Simulation summary

PBEsol gives the (110) surface of SrPdPtAs2 in P4/nmm (6.6 Å film) an average DOS within approximately ±0.2 eV of the Fermi level of 0.673 states/eV per atom. PBE gives orthorhombic ordered In₀.₅Ga₀.₅As₀.₅Sb₀.₅(010) in Pmm2 (d_slab = 19.8 Å) an average nearest-neighbor distance of 2.645 Å, a distance between the top and bottom atomic planes of the slab of 18.19 Å and a minimum interatomic distance of 2.477 Å.